Simulation summary

## rock-salt SnSb (space group Fm-3m)
r²SCAN results
width of the transparency window above the lowest plasmon: 0.00 eV
width of the spectral range with hyperbolic behavior: 0.00 eV
chroma C*: 1
perceptual lightness L*: 93
CIELAB red–green component: 0.00
colour coordinate b*: -1

## CaPtIn2 (space group Cmcm, No. 63)
r²SCAN results
⟨σ_abs⟩/V over the 700–1350 nm band for a small sphere in H₂O: 6.2 μm² per μm³
⟨σ_abs⟩/V over the 400–700 nm band for a small sphere in H₂O: 17.0 μm² per μm³

## La4Ge3 (space group I-43d, No. 220)
r2SCAN, Reuss's bound at 300 K results
r2SCAN-calculated K_Reuss at room temperature: 50 GPa

## Ce2ThO6 (space group Immm, No. 71)
Boltzmann equation in PBEsol results
PBEsol mean lattice thermal conductivity κ_L at room temperature: 10.1 W/(m K)

## YCoSn2 (space group Cmcm, No. 63)
r²SCAN results
volume: 20.8 A^3/atom

## half-Heusler LaPdBi
r²SCAN results
magnetic moment: 0.00 Bohr magnetons per atom

## AgAu3O6 (space group P1, No. 1)
r²SCAN results
calculated band gap E_g: 0.81 eV

## CrB-type VB (space group Cmcm)
PBE results
E_f: -0.86 eV/atom
experiment: formation enthalpy = -0.71768 eV/atom (298 K)

## Sc2Zr3S7 (space group P-1, No. 2), wavelength: 633, thickness: 200
PBEsol, for the best-conducting or the mean polarisation results
remark: above a zero of ε1 at 1.86 eV that is too damped to count
lowest plasmon excitation energy (polarization-averaged or polarized along the best-conducting direction): 19.59 eV

## Li7N2H (space group R-3m, No. 166)
r²SCAN results
ρ: 1.21 g/cc
formation energy with respect to competing phases: 35 meV/atom

## NaBiNb2S4 (space group R-3m), wavelength: 633, thickness: 10
r2SCAN, for the best-conducting or the mean polarisation results
lowest plasmon excitation energy (polarization-averaged or polarized along the best-conducting direction): 4.01 eV
photon energy at which the imaginary part of the interband dielectric function reaches 1 (highest-conductivity polarization or polarization average): 0.43 eV

## Pt5TlAs (space group P4/mmm, No. 123)
r2SCAN, from the optical spectrum results
free-carrier plasma energy: 2.99 eV

## bismuth orthoarsenate (BiAsO4) (space group I4_1/a, No. 88)
r2SCAN, averaged at 300 K results
direction-averaged hole mass: 1.27 m_e

## Cs2Te2O5 (space group Amm2, No. 38)
r²SCAN results
ρ: 4.96 g/cc
formation energy with respect to competing phases: 27 meV/atom
atomization energy per atom: 3.67 eV/atom

## Tl-1201 (TlSr2CuO5)
r2SCAN+rVV10 results
E_f: -1.87 eV/atom

## LiAg2Ge (space group Fm-3m, No. 225)
PBEsol with the coupling to phonons results
γ: 3.29 mJ/(mol K²)

## RbLiSnO2 (space group C2/m)
vdW-DF-cx results
volume: 19.0 A^3/atom

## Ba2CuPO (space group P6_3/mmc, No. 194)
r²SCAN results
volume: 22.4 A^3/atom

## thorite (thorium(IV) silicate)
r²SCAN results
ρ: 6.65 g/cc
formation energy with respect to competing phases: -20 meV/atom
atomization energy per atom: 7.26 eV/atom
experiment: density = 6.7 g/cm³ (thorite)

## elpasolite Cs2LiLaCl6 (space group Fm-3m)
an optimally tuned hybrid with spin-orbit coupling results
calculated band gap E_g: 8.29 eV

## YAu3F6 (space group P-31m, No. 162)
r²SCAN results
E_f: -2.09 eV/atom

## ZnC2PH6Cl (space group Cmc2_1, No. 36)
G0W0 with the Bethe-Salpeter equation (from r2SCAN) results
remark: estimated for the indirect exciton, with the direct one at 4.00 eV
calculated optical bandgap at the G0W0/BSE level: 3.90 eV

## barium molybdate(VI) (BaMoO4) (space group I4_1/amd, No. 141)
r²SCAN results
ρ: 4.30 g/cc
formation energy with respect to competing phases: 35 meV/atom
atomization energy per atom: 5.90 eV/atom
experiment: BaMoO4 (scheelite, I41/a): density = 4.975 g/cm³

## Sc6CrO12 (space group R-3, No. 148)
HSE06 results
calculated minimum vertical gap between the valence and conduction bands: 1.98 eV

## SnNbSe2 (space group P-6m2, No. 187)
r2SCAN, for the best-conducting or the mean polarisation results
lowest plasmon excitation energy (polarization-averaged or polarized along the best-conducting direction): 19.35 eV

## La2CoBe3 (space group Pmm2, No. 25)
r2SCAN+rVV10 results
calculated band gap E_g: 0.00 eV

## β-selenious anhydride (space group Pmc2_1, No. 26)
optB86b-vdW results
ρ: 4.31 g/cc
formation energy with respect to competing phases: -182 meV/atom
experiment: SeO2 (selenolite, P42/mbc): density = 4.16 g/cm³ (calculated from X-ray cell)

## Li2CuSiP (space group Pmm2, No. 25)
r²SCAN results
ρ: 2.59 g/cc
formation energy with respect to competing phases: 566 meV/atom
atomization energy per atom: 2.96 eV/atom
density of states at the Fermi level: 0.55 per eV per atom

## PdPtPo2 (space group P-3m1)
PBE results
E_f: -0.22 eV/atom

## AgSb2Se3Br (space group C2/m, No. 12)
r2SCAN+rVV10 results
frequency of the lowest Γ-point optical mode: 25 1/cm
ω_max(Γ) with LO–TO splitting: 208 1/cm

## half-Heusler YNiSb
r2SCAN+rVV10 results
electron density-of-states effective mass: 2.75 m_e
electron effective mass in the lightest direction: 0.68 m_e
m*_e along the heaviest axis: 0.68 m_e
splitting between the lowest and next conduction bands at the conduction band minimum: 2.41 eV
density of states effective mass of holes m_dh: 1.01 m_e
hole effective mass in the lightest direction: 0.32 m_e

## RbInSi2S6 (space group I4/mcm, No. 140), gap: HSE06, wavelength: 589, thickness: 500
an independent-particle absorption spectrum (r2SCAN+rVV10, shifted to HSE06's gap) results
calculated optical absorption edge minus bandgap: 0.50 eV
n at 589 nm: 2.08
Δn(589 nm): 0.223